Simulation summary

Formula  Functional  Remark  Thermochemical threshold energy at 0 K [eV]
gas-phase dissociative electron attachment e⁻ + W(tBu)Cl5 → W(tBu)Cl4 + Cl⁻  ωB97M-V//ωB97X-D3(BJ)  not checked against measurements  -1.88
the gas-phase ion-pair formation e⁻ + SiCl(OMe)3 → Si(OMe)3⁺ + Cl⁻ + e⁻  PBE0-D3(BJ)//ωB97X-D3(BJ)  not checked against measurements  7.70
electron-induced dipolar dissociation of gaseous TaOCl3 into Cl⁻ and TaOCl2⁺  ωB97M-V//ωB97X-D3(BJ)  not checked against measurements  9.97
gas-phase electron-impact dissociative ionization e + B(OH)2 → B(OH)⁺ + OH + 2e  PBE0-D3(BJ)//ωB97X-D3(BJ)  not checked against measurements  13.87